Relaxed structures from a DFT study of these cases:
- an O vacancy with added S near the interface of Al2O3 on GaN(0001)
- an O vacancy near the interface of Al2O3 on GaN(0001)

They can include metastable forms and reference structures, such as a clean host or a free molecule. Learned potentials proposed many of the starting structures, and made any amorphous part.

A periodic cell (Al52Ga75H4N75O78S, charge +2), relaxed in r2SCAN:
285
Lattice="11.4785 0 0 -0.4415 11.47 0 -0.3313 -0.3754 23.6772" pbc="T T T"
N 7.845 5.507 0.048
N 8.729 2.465 0.126
N 2.518 4.035 0.102
N 10.943 4.801 0.124
N 0.786 10.105 0.057
N 6.523 0.182 0.245
N 0.325 1.704 0.204
N 4.73 6.283 0.172
N 6.943 8.564 0.16
N 3.881 9.373 0.195
N 1.665 7.079 0.271
N 10.029 7.847 0.316
N 9.144 10.902 0.313
Ga 5.147 1.5 0.686
Ga 2.143 2.219 0.716
Ga 7.344 3.748 0.692
Ga 10.463 3.025 0.778
Ga 4.304 4.486 0.77
Ga 1.205 5.261 0.82
Ga 9.562 6.012 0.813
Ga 6.538 6.758 0.784
Ga 3.461 7.582 0.837
Ga 5.647 9.838 0.835
Ga 2.533 10.645 0.762
Ga 10.957 11.355 0.82
Ga 8.283 0.743 0.869
Ga 0.327 8.372 0.855
Ga 8.664 9.094 0.904
N 5.166 1.451 2.677
N 2.093 2.213 2.687
N 10.484 2.981 2.732
N 7.378 3.737 2.692
N 4.291 4.501 2.732
N 6.509 6.791 2.747
N 2.523 10.63 2.725
N 8.268 0.699 2.796
N 1.206 5.272 2.764
N 9.59 6.02 2.766
N 3.417 7.568 2.776
N 0.332 8.337 2.791
N 8.699 9.095 2.825
N 5.626 9.858 2.775
N 10.936 11.385 2.759
Ga 3.411 0.946 3.349
Ga 5.622 3.223 3.344
Ga 6.486 0.19 3.374
Ga 0.333 1.709 3.37
Ga 8.71 2.493 3.379
Ga 2.53 3.985 3.369
Ga 10.919 4.756 3.398
Ga 7.82 5.505 3.376
Ga 4.744 6.28 3.378
Ga 1.651 7.05 3.41
Ga 10.033 7.806 3.402
Ga 6.933 8.571 3.417
Ga 3.848 9.362 3.385
Ga 0.776 10.121 3.411
Ga 9.16 10.888 3.407
N 6.493 0.176 5.329
N 3.396 0.936 5.314
N 0.322 1.695 5.334
N 8.719 2.471 5.34
N 5.618 3.223 5.311
N 2.519 3.983 5.334
N 7.823 5.516 5.339
N 4.735 6.288 5.344
N 3.84 9.352 5.346
N 10.914 4.748 5.356
N 1.637 7.04 5.368
N 10.027 7.801 5.359
N 6.938 8.578 5.367
N 0.756 10.105 5.356
N 9.16 10.872 5.359
Ga 5.16 1.443 5.944
Ga 4.289 4.494 5.939
Ga 11.364 -0.084 5.993
Ga 8.269 0.679 5.953
Ga 2.078 2.203 5.978
Ga 10.485 2.964 5.992
Ga 7.383 3.732 5.959
Ga 1.196 5.249 5.988
Ga 9.586 6.017 5.986
Ga 6.507 6.79 5.972
Ga 3.405 7.563 5.965
Ga 0.306 8.323 5.982
Ga 8.713 9.086 5.986
Ga 5.613 9.863 5.96
Ga 2.514 10.629 5.972
N 8.275 0.661 7.906
N 5.145 1.435 7.897
N 2.069 2.201 7.949
N 7.386 3.723 7.918
N 4.286 4.498 7.903
N 6.511 6.799 7.944
N 3.388 7.561 7.944
N 0.289 8.312 7.94
N 5.609 9.863 7.921
N 2.493 10.622 7.931
N -0.106 -0.102 7.956
N 10.495 2.95 7.966
N 1.185 5.236 7.966
N 9.58 6.003 7.953
N 8.714 9.077 7.952
Ga 6.5 0.194 8.518
Ga 8.714 2.436 8.538
Ga 5.612 3.21 8.502
Ga 4.738 6.278 8.493
Ga 1.596 7.037 8.527
Ga 6.94 8.604 8.546
Ga 3.833 9.376 8.513
Ga 3.387 0.927 8.568
Ga 0.324 1.659 8.625
Ga 2.539 3.972 8.564
Ga 10.888 4.738 8.615
Ga 7.818 5.497 8.573
Ga 10.016 7.779 8.598
Ga 0.747 10.074 8.609
Ga 9.163 10.87 8.573
N 5.607 3.211 10.443
N 6.487 0.23 10.458
N 3.365 0.918 10.532
N 8.721 2.426 10.477
N 2.583 3.976 10.55
N 4.732 6.309 10.479
N 1.582 7.02 10.509
N 6.923 8.642 10.537
N 3.814 9.377 10.484
N 9.181 10.863 10.523
N 0.328 1.619 10.631
N 10.874 4.737 10.626
N 7.77 5.492 10.56
N 9.995 7.741 10.562
N 0.751 10.004 10.586
Ga 3.347 7.576 10.864
Ga 6.495 6.845 11.046
Ga 5.137 1.458 11.089
Ga 10.451 2.901 11.128
Ga 7.368 3.659 11.086
Ga 4.37 4.51 11.084
Ga 1.222 5.228 11.095
Ga 8.728 9.107 11.117
Ga 5.577 9.954 11.052
Ga 8.262 0.65 11.184
Ga 2.091 2.203 11.214
Ga 2.476 10.614 11.192
Ga 9.501 6.001 11.299
Ga 0.258 8.232 11.259
Ga -0.558 11.267 11.287
H 8.305 0.533 12.715
O 7.343 3.138 12.881
O 5.152 4.606 12.886
O 5.284 10.3 12.878
O 4.856 1.647 12.953
O 1.303 5.154 12.952
O 6.423 7.219 13.011
O 8.911 8.965 12.966
O 1.822 2.508 13.066
O 10.406 2.957 13.059
O 8.919 6.101 13.139
O -0.354 10.725 13.108
O 2.478 10.893 13.061
S 3.633 7.512 13.18
O 0.082 7.867 13.161
Al 0.482 3.684 13.716
Al 5.658 3.062 13.774
Al 5.268 6.07 13.794
Al 8.128 7.615 13.762
Al 4.488 -0.026 13.871
Al 8.778 2.839 13.885
Al 5.35 8.98 13.992
Al 0.817 6.487 14.084
Al 10.49 9.2 14.055
O 2.543 7.192 14.32
Al 1.079 11.127 14.255
Al 2.736 2.48 14.603
O 11.066 5.117 14.591
O 8.687 1.301 14.795
O 4.128 3.531 14.944
Al 9.367 5.683 14.907
O 6.866 8.64 14.938
O 5.61 0.546 15.113
O 3.143 0.807 15.13
O 9.566 7.624 15.075
O 4.222 9.646 15.111
O 0.472 0.811 15.198
O 8.9 3.998 15.166
O 0.704 9.644 15.207
O 6.633 2.964 15.294
O 9.439 10.234 15.28
Al 10.19 0.497 15.388
O 1.261 3.27 15.384
O 4.873 6.531 15.457
O 7.463 5.971 15.597
Al 7.103 1.187 15.705
O 1.182 6.275 15.94
Al 7.969 9.64 16.038
Al 2.948 6.623 16.144
Al 7.457 4.217 16.309
Al 6.472 7.309 16.302
Al 0.098 4.928 16.357
Al 4.584 0.926 16.576
Al 0.617 1.992 16.686
Al 4.392 4.014 16.672
O 7.267 11.085 16.658
O 10.342 1.469 16.847
O 10.018 5.809 16.806
Al 1.035 9.15 16.848
Al 4.053 9.308 16.796
O 2.625 8.24 16.864
Al 9.64 7.53 17.023
O 7.973 8.204 17.095
O 6.221 1.496 17.309
O 3.847 2.431 17.28
O 3.254 5.267 17.298
O 5.96 4.553 17.39
O 5.319 8.159 17.412
O 10.848 8.781 17.404
O 0.032 3.594 17.526
O 3.987 10.884 17.572
O 8.567 3.885 17.754
Al 9.61 2.508 18.044
O 1.56 1.405 18.088
Al 7.183 0.399 18.185
O 1.54 9.892 18.444
O 8.543 1.246 18.794
Al 9.088 5.329 18.757
O 9.663 7.115 18.918
Al 3.338 2.376 18.985
Al 10.328 9.388 19.039
Al 5.04 7.725 19.136
Al 1.565 0.021 19.208
Al 5.885 4.661 19.235
O -0.612 11.079 19.242
O 2.156 3.729 19.294
Al 2.897 5.383 19.273
O 1.592 6.673 19.305
O 8.707 10.11 19.292
O 5.938 10.813 19.333
Al 0.347 3.514 19.41
O 4.62 6.041 19.373
O 3.717 8.875 19.428
O 10.627 2.221 19.505
O 10.702 4.944 19.522
Al 4.117 10.722 19.463
O 3.386 0.659 19.65
Al 1.902 8.474 19.618
Al 9.904 0.555 19.707
O 4.827 3.278 19.684
O 7.54 5.194 19.727
Al -0.239 6.68 19.826
O 6.509 8.098 19.947
Al 7.159 9.676 19.882
O 0.062 8.514 20.037
O 1.56 -0.266 21.135
O 0.561 3.652 21.317
O 3.005 5.205 21.268
O 9.337 0.64 21.422
O 6.726 2.097 21.356
O 2.001 8.651 21.443
O 3.95 10.648 21.363
O 5.781 4.806 21.521
O 3.394 2.336 21.572
Al 5.237 2.958 21.58
O 8.96 3.863 21.593
O 10.776 6.355 21.567
O 7.28 9.753 21.643
Al 3.134 0.502 21.707
Al 7.593 5.14 21.676
O 8.02 6.932 21.736
O 4.807 7.667 21.716
O 10.039 9.287 21.767
Al 0.459 9.615 21.796
Al 8.339 2.146 21.92
Al 2.243 3.703 21.897
Al 10.609 4.536 21.91
Al 6.627 8.078 21.908
Al 4.444 5.92 21.988
Al 3.624 9.014 22.022
Al 9.62 7.551 22.173
Al 8.777 10.496 22.178
H 6.229 -0.217 22.901
H -0.026 1.306 22.86
H 1.328 6.727 22.928
N 3.074 0.534 23.667
N 5.251 2.883 23.663

A periodic cell (Al52Ga75H4N75O78S, charge +1, net moment 1 μB), relaxed in r2SCAN:
285
Lattice="11.4785 0 0 -0.4415 11.47 0 -0.3313 -0.3754 23.6772" pbc="T T T"
N 7.861 5.504 0.038
N 0.8 10.095 0.032
N 8.744 2.462 0.11
N 2.533 4.012 0.099
N 10.956 4.797 0.109
N 4.755 6.272 0.148
N 6.542 0.182 0.226
N 0.342 1.695 0.18
N 1.69 7.072 0.247
N 6.965 8.562 0.151
N 3.91 9.373 0.193
N 10.048 7.842 0.306
N 9.156 10.892 0.299
Ga 5.162 1.489 0.675
Ga 2.162 2.198 0.702
Ga 7.361 3.742 0.671
Ga 2.547 10.634 0.745
Ga 10.482 3.019 0.755
Ga 4.319 4.482 0.75
Ga 1.223 5.255 0.794
Ga 9.582 6.009 0.797
Ga 6.555 6.759 0.767
Ga 3.488 7.577 0.81
Ga 0.349 8.367 0.831
Ga 5.674 9.84 0.825
Ga 10.972 11.347 0.79
Ga 8.302 0.741 0.85
Ga 8.685 9.089 0.892
N 5.189 1.46 2.66
N 2.119 2.216 2.666
N 10.508 2.987 2.707
N 7.396 3.744 2.666
N 4.315 4.508 2.707
N 1.232 5.281 2.734
N 9.613 6.03 2.743
N 6.531 6.804 2.724
N 3.444 7.579 2.746
N 2.546 10.641 2.705
N 10.959 11.394 2.729
N 8.288 0.708 2.774
N 0.36 8.351 2.763
N 8.723 9.108 2.809
N 5.651 9.874 2.758
Ga 3.437 0.955 3.339
Ga 0.361 1.715 3.346
Ga 5.642 3.232 3.328
Ga 2.555 3.993 3.343
Ga 7.841 5.516 3.345
Ga 6.509 0.203 3.362
Ga 8.732 2.502 3.351
Ga 10.945 4.765 3.366
Ga 4.765 6.29 3.351
Ga 1.68 7.062 3.378
Ga 10.062 7.82 3.371
Ga 6.956 8.586 3.394
Ga 3.872 9.374 3.362
Ga 0.801 10.136 3.389
Ga 9.186 10.905 3.384
N 6.517 0.204 5.313
N 3.429 0.964 5.3
N 0.361 1.718 5.304
N 8.742 2.49 5.306
N 5.642 3.245 5.291
N 2.551 4.004 5.3
N 10.945 4.77 5.317
N 7.847 5.539 5.297
N 4.759 6.311 5.305
N 1.669 7.068 5.326
N 10.063 7.834 5.319
N 6.964 8.61 5.335
N 3.868 9.381 5.316
N 0.792 10.141 5.331
N 9.193 10.91 5.332
Ga 8.291 0.704 5.939
Ga 5.188 1.469 5.946
Ga 10.513 2.981 5.942
Ga 7.409 3.757 5.924
Ga 4.315 4.523 5.921
Ga 1.233 5.278 5.945
Ga 9.614 6.048 5.928
Ga 6.529 6.819 5.93
Ga 3.437 7.592 5.937
Ga 0.347 8.356 5.943
Ga 8.744 9.122 5.941
Ga 5.635 9.89 5.946
Ga -0.081 -0.052 5.977
Ga 2.113 2.232 5.967
Ga 2.551 10.659 5.962
N -0.064 -0.049 7.941
N 8.292 0.694 7.894
N 5.176 1.474 7.9
N 2.112 2.251 7.938
N 10.523 2.969 7.898
N 7.418 3.76 7.873
N 4.313 4.543 7.876
N 1.226 5.281 7.905
N 9.61 6.055 7.88
N 6.537 6.843 7.877
N 3.426 7.605 7.894
N 0.344 8.371 7.889
N 8.755 9.135 7.89
N 5.633 9.9 7.898
N 2.543 10.674 7.918
Ga 6.517 0.219 8.535
Ga 8.747 2.476 8.497
Ga 5.641 3.263 8.483
Ga 10.92 4.766 8.497
Ga 7.839 5.55 8.494
Ga 4.771 6.331 8.479
Ga 1.645 7.083 8.49
Ga 10.065 7.842 8.507
Ga 6.984 8.64 8.494
Ga 3.862 9.4 8.521
Ga 9.2 10.916 8.545
Ga 3.419 0.975 8.593
Ga 0.366 1.722 8.607
Ga 2.569 4.031 8.557
Ga 0.803 10.129 8.585
N 8.755 2.472 10.435
N 5.648 3.288 10.411
N 10.886 4.756 10.446
N 4.785 6.364 10.427
N 1.62 7.077 10.437
N 7.008 8.677 10.437
N 6.499 0.242 10.488
N 7.807 5.551 10.461
N 10.065 7.824 10.452
N 3.85 9.411 10.479
N 9.237 10.931 10.5
N 3.387 0.993 10.569
N 0.38 1.724 10.62
N 2.593 4.073 10.555
N 0.823 10.098 10.562
Ga 7.423 3.738 10.994
Ga 1.183 5.309 11.028
Ga 9.56 6.048 11.034
Ga 3.401 7.584 10.968
Ga 5.647 9.911 11.041
Ga 8.29 0.699 11.14
Ga 5.174 1.535 11.121
Ga 10.476 2.981 11.106
Ga 4.402 4.593 11.075
Ga 6.536 6.89 11.054
Ga 8.786 9.156 11.065
Ga -0.045 -0.092 11.222
Ga 0.329 8.322 11.163
Ga 2.556 10.67 11.238
Ga 2.134 2.316 11.258
H 8.334 0.681 12.676
O 7.443 3.401 12.843
O 0.696 5.323 12.816
O 4.959 1.9 12.898
O 4.931 4.716 12.907
O 9.376 6.238 12.937
O 6.725 7.288 12.855
O 9.09 9.08 12.924
O 5.444 9.849 12.882
O 1.856 2.77 13.128
O 10.401 3.028 13.056
O 0.07 8.114 13.086
O -0.172 10.983 13.052
S 3.256 7.695 13.181
O 2.664 10.915 13.159
Al 5.79 3.244 13.608
Al -0.416 6.504 13.643
Al 8.319 7.658 13.63
Al 0.42 3.811 13.793
Al 8.792 2.842 13.859
Al 5.501 8.27 13.927
Al 10.669 9.527 13.908
Al 4.299 10.746 13.922
Al 4.192 5.619 14.249
Al 1.661 -0.097 14.33
O 8.624 1.278 14.735
Al 2.717 2.683 14.699
O 10.966 5.119 14.848
O 2.582 6.022 14.801
O 7.124 8.517 14.882
O 5.455 0.441 15.009
O 0.376 0.958 15.146
O 4.04 3.881 15.087
O 5.264 6.75 15.074
O 9.683 7.337 15.06
O 4.504 9.377 15.07
O 6.52 2.918 15.217
O 0.768 9.859 15.217
O 9.52 10.241 15.206
O 2.938 1.016 15.285
O 8.852 3.841 15.273
Al 9.211 5.54 15.337
Al 10.133 0.523 15.381
O 1.208 3.394 15.501
Al 6.982 1.104 15.558
O 7.514 5.787 15.895
Al 8.06 9.594 15.972
Al 6.603 7.27 16.224
Al 7.337 4.033 16.423
Al 4.46 0.882 16.495
Al 2.381 6.514 16.471
O 7.256 11.026 16.533
Al 0.016 4.869 16.558
Al 0.563 1.953 16.706
Al 4.112 9.144 16.725
O 2.566 8.253 16.761
Al 1.026 9.244 16.847
O 10.291 1.345 16.908
Al 4.307 4.032 16.857
O 0.733 6.382 16.898
O 9.811 5.689 17.057
Al 9.776 7.498 17.1
O 8.117 8.198 17.075
O 6.163 1.41 17.184
O 3.814 2.411 17.315
O 5.377 8.014 17.383
O 10.842 8.881 17.394
O 3.945 10.777 17.443
O 5.89 4.46 17.495
O 3.211 5.294 17.488
O -0.119 3.467 17.612
O 8.463 3.735 17.855
Al 7.156 0.326 18.059
O 1.496 1.373 18.122
Al 9.57 2.413 18.087
O 1.575 9.883 18.476
Al 9.075 5.27 18.745
O 8.481 1.136 18.786
Al 3.317 2.334 19.026
O 9.768 7.208 18.991
Al 5.079 7.66 19.105
Al 10.29 9.287 19.092
Al 1.526 -0.016 19.232
O 5.897 10.76 19.225
O 2.115 3.676 19.347
Al 5.89 4.632 19.331
O 8.684 10.078 19.331
O -0.632 10.999 19.299
Al 2.897 5.336 19.399
O 3.742 8.808 19.364
Al 4.079 10.658 19.356
Al 0.293 3.424 19.465
O 4.637 6.007 19.492
O 1.659 6.655 19.477
O 3.393 0.611 19.606
O 10.55 2.142 19.579
O 10.688 4.916 19.578
Al 1.937 8.459 19.648
Al 9.849 0.45 19.704
O 4.799 3.25 19.722
O 7.553 5.217 19.739
Al -0.176 6.657 19.854
O 6.517 8.081 19.948
Al 7.115 9.68 19.875
O 0.121 8.52 20.087
O 1.573 -0.274 21.14
O 3.025 5.132 21.316
O 3.975 10.616 21.31
O 9.308 0.603 21.428
O 6.73 2.07 21.353
O 0.544 3.587 21.351
O 5.813 4.767 21.508
O 2.051 8.662 21.464
O 3.388 2.278 21.562
Al 5.238 2.916 21.594
O 8.957 3.85 21.594
O 10.808 6.344 21.591
O 7.236 9.762 21.64
Al 3.16 0.453 21.687
Al 7.617 5.136 21.682
O 8.034 6.927 21.739
O 4.828 7.655 21.731
O 10.024 9.266 21.751
Al 0.472 9.593 21.765
Al 8.349 2.122 21.9
Al 2.236 3.637 21.902
Al 10.608 4.527 21.892
Al 6.638 8.07 21.899
Al 4.474 5.902 21.959
Al 3.666 9.011 22.027
Al 9.636 7.537 22.163
Al 8.758 10.467 22.167
H -0.005 1.302 22.836
H 6.249 -0.219 22.883
H 1.351 6.723 22.904
N 5.261 2.872 23.647
N 3.097 0.513 23.652

A periodic cell (Al52Ga75H4N75O78S, charge +2), relaxed in HSE06:
285
Lattice="11.4785 0 0 -0.4415 11.47 0 -0.3313 -0.3754 23.6772" pbc="T T T"
N 3.4 0.884 0.008
N 5.574 3.239 0.018
N 8.718 2.457 0.145
N 2.506 4.011 0.097
N 10.922 4.797 0.132
N 7.83 5.501 0.072
N 0.776 10.098 0.078
N 0.316 1.694 0.217
N 4.716 6.278 0.189
N 6.933 8.556 0.159
N 3.867 9.358 0.186
N 6.515 0.171 0.253
N 1.65 7.067 0.276
N 10.013 7.839 0.323
N 9.131 10.895 0.31
Ga 5.14 1.485 0.704
Ga 2.138 2.205 0.724
Ga 7.332 3.738 0.712
Ga 10.456 3.02 0.787
Ga 4.288 4.473 0.77
Ga 1.197 5.243 0.813
Ga 9.553 6.005 0.825
Ga 6.522 6.754 0.794
Ga 3.445 7.572 0.844
Ga 5.635 9.826 0.832
Ga 2.527 10.628 0.775
Ga 10.943 11.35 0.828
Ga 8.274 0.733 0.878
Ga 0.314 8.359 0.862
Ga 8.653 9.089 0.908
N 5.169 1.442 2.69
N 2.096 2.205 2.695
N 10.488 2.978 2.739
N 7.382 3.732 2.706
N 4.291 4.493 2.735
N 2.526 10.62 2.732
N 8.272 0.694 2.801
N 1.209 5.264 2.762
N 9.594 6.016 2.774
N 6.511 6.786 2.752
N 3.417 7.562 2.779
N 0.333 8.329 2.795
N 8.703 9.09 2.827
N 5.627 9.851 2.77
N 10.938 11.378 2.764
Ga 5.623 3.218 3.348
Ga 6.492 0.18 3.374
Ga 3.414 0.937 3.353
Ga 0.337 1.704 3.374
Ga 8.717 2.488 3.385
Ga 2.533 3.981 3.374
Ga 10.925 4.753 3.404
Ga 7.826 5.503 3.381
Ga 4.745 6.273 3.376
Ga 1.653 7.042 3.412
Ga 10.037 7.8 3.409
Ga 6.936 8.566 3.416
Ga 3.852 9.353 3.388
Ga 0.778 10.111 3.415
Ga 9.164 10.882 3.409
N 6.512 0.171 5.324
N 3.409 0.93 5.314
N 0.336 1.694 5.338
N 8.74 2.472 5.344
N 5.634 3.223 5.315
N 2.532 3.983 5.341
N 7.845 5.516 5.339
N 4.75 6.285 5.338
N 3.855 9.347 5.342
N 10.934 4.749 5.364
N 1.654 7.037 5.369
N 10.048 7.795 5.366
N 6.956 8.577 5.36
N 0.772 10.099 5.359
N 9.178 10.871 5.355
Ga 8.288 0.678 5.946
Ga 5.176 1.436 5.933
Ga 4.306 4.496 5.94
Ga 11.381 -0.088 5.99
Ga 2.095 2.199 5.973
Ga 10.506 2.969 5.997
Ga 7.403 3.736 5.954
Ga 1.214 5.254 5.997
Ga 9.606 6.013 5.997
Ga 6.524 6.788 5.963
Ga 3.423 7.559 5.966
Ga 0.329 8.317 5.992
Ga 8.732 9.085 5.978
Ga 5.628 9.858 5.953
Ga 2.532 10.622 5.971
N -0.076 -0.101 7.95
N 8.308 0.668 7.896
N 5.171 1.425 7.881
N 2.095 2.198 7.942
N 7.421 3.736 7.909
N 4.312 4.503 7.904
N 6.542 6.799 7.919
N 3.421 7.561 7.936
N 8.752 9.082 7.935
N 5.633 9.86 7.904
N 2.523 10.617 7.926
N 10.532 2.968 7.979
N 1.217 5.251 7.986
N 9.616 5.999 7.973
N 0.33 8.306 7.954
Ga 6.533 0.185 8.495
Ga 8.745 2.445 8.522
Ga 5.647 3.202 8.461
Ga 2.562 3.969 8.544
Ga 4.776 6.293 8.499
Ga 6.973 8.601 8.52
Ga 3.864 9.367 8.517
Ga 3.415 0.921 8.553
Ga 0.35 1.659 8.617
Ga 10.933 4.752 8.639
Ga 7.839 5.516 8.58
Ga 1.652 7.048 8.56
Ga 10.048 7.786 8.593
Ga 0.779 10.076 8.605
Ga 9.193 10.873 8.562
N 6.537 0.22 10.429
N 5.66 3.186 10.389
N 3.394 0.916 10.519
N 8.764 2.45 10.459
N 2.609 3.961 10.535
N 4.789 6.311 10.464
N 6.975 8.648 10.47
N 3.858 9.38 10.476
N 9.224 10.879 10.511
N 0.353 1.623 10.62
N 7.803 5.52 10.566
N 1.659 7.034 10.565
N 10.033 7.755 10.55
N 0.792 10.009 10.579
N 10.961 4.762 10.731
Ga 5.183 1.435 11.047
Ga 7.402 3.683 11.027
Ga 4.425 4.496 10.978
Ga 3.445 7.59 10.981
Ga 5.638 9.937 11.02
Ga 10.484 2.902 11.132
Ga 1.331 5.244 11.108
Ga 6.519 6.881 11.129
Ga 8.754 9.122 11.09
Ga 8.3 0.665 11.154
Ga 2.114 2.188 11.188
Ga 0.291 8.244 11.249
Ga 2.524 10.607 11.186
Ga 9.525 6.038 11.313
Ga -0.515 11.268 11.277
H 8.353 0.602 12.696
O 7.333 3.196 12.83
O 4.863 4.418 12.81
O 5.364 10.21 12.848
O 4.976 1.519 12.909
O 6.508 7.517 12.927
O 8.972 9.046 12.942
O 1.753 2.474 13.058
O 10.402 2.957 13.068
O 8.906 6.175 13.135
O 0.038 7.857 13.128
O -0.271 10.749 13.104
O 2.55 10.857 13.061
O 1.804 5.133 13.18
S 3.73 7.309 13.246
Al 5.679 3.009 13.644
Al 0.486 3.689 13.688
Al 8.134 7.708 13.711
Al 4.622 -0.18 13.813
Al 8.747 2.916 13.86
Al 3.632 5.04 13.892
Al 5.491 8.772 13.853
Al 10.513 9.241 14.021
Al 0.932 6.595 14.07
O 2.447 7.606 14.127
Al 1.149 11.092 14.276
O -0.336 5.185 14.362
Al 2.528 2.281 14.655
O 8.661 1.396 14.792
O 3.85 3.432 14.818
Al 9.46 5.756 14.844
O 6.954 8.661 15.011
O 4.369 9.514 15.017
O 5.573 0.53 15.117
O 8.821 4.123 15.097
O 9.545 7.701 15.065
O 3.078 0.689 15.178
O 0.524 0.872 15.192
O 6.535 3.016 15.242
O 0.701 9.651 15.234
O 9.504 10.351 15.22
Al 10.214 0.609 15.313
O 1.137 3.309 15.391
O 4.048 5.743 15.477
Al 7.052 1.238 15.682
O 7.469 6.069 15.905
O 1.196 6.24 15.871
Al 8.068 9.758 15.981
Al 7.375 4.3 16.293
Al 0.147 4.856 16.267
Al 2.801 6.504 16.464
Al 6.774 7.533 16.473
Al 4.534 0.916 16.552
Al 4.245 4.167 16.599
O 10.16 5.824 16.602
O 7.282 11.153 16.61
Al 4.08 9.242 16.684
O 10.323 1.535 16.809
Al 0.582 2.018 16.758
O 2.61 8.222 16.886
Al 1.038 9.17 16.869
Al 9.687 7.486 17.001
O 3.793 2.476 17.2
O 8.131 8.439 17.184
O 6.166 1.496 17.292
O 5.29 7.997 17.336
O 5.85 4.514 17.385
O 10.87 8.753 17.421
O 3.979 10.808 17.504
O 0.089 3.633 17.575
O 3.046 5.17 17.618
O 8.555 3.916 17.725
Al 9.542 2.5 18.04
Al 7.139 0.393 18.142
O 1.562 1.405 18.101
O 1.518 9.881 18.479
O 8.501 1.226 18.772
O 9.617 6.958 18.823
Al 3.312 2.362 18.93
Al 8.989 5.241 18.883
Al 10.354 9.45 19.01
Al 5.008 7.671 19.136
Al 1.576 0.025 19.231
Al 5.802 4.61 19.201
O -0.612 11.125 19.224
O 5.919 10.775 19.277
Al 2.84 5.314 19.434
O 1.532 6.635 19.378
O 3.688 8.82 19.415
O 8.729 10.131 19.358
Al 4.084 10.671 19.413
O 10.568 2.207 19.48
Al 0.301 3.483 19.462
O 2.115 3.621 19.494
O 4.59 6.009 19.459
O 3.39 0.637 19.602
O 10.622 4.877 19.615
Al 1.849 8.44 19.638
Al 9.86 0.542 19.71
O 4.775 3.243 19.703
O 7.441 5.121 19.769
Al -0.305 6.642 19.819
O 6.491 8.094 19.897
Al 7.153 9.669 19.868
O -0.012 8.479 20.009
O 1.555 -0.27 21.142
O 2.964 5.187 21.333
O 3.924 10.615 21.33
O 9.307 0.636 21.426
O 6.698 2.068 21.38
O 0.494 3.598 21.375
O 1.957 8.649 21.444
O 3.401 2.283 21.623
Al 5.21 2.927 21.61
O 8.908 3.852 21.617
O 5.734 4.758 21.595
O 10.729 6.351 21.568
O 7.265 9.731 21.628
Al 3.138 0.473 21.729
Al 7.532 5.11 21.726
O 7.99 6.912 21.727
O 4.796 7.654 21.714
O 10.036 9.283 21.794
Al 0.44 9.625 21.834
Al 8.306 2.133 21.946
Al 2.208 3.637 21.872
Al 10.562 4.529 21.914
Al 6.607 8.066 21.91
Al 4.427 5.902 22.009
Al 3.598 8.994 22.012
Al 9.59 7.545 22.186
Al 8.759 10.485 22.174
H 6.222 -0.219 22.911
H -0.036 1.308 22.876
H 1.315 6.714 22.935
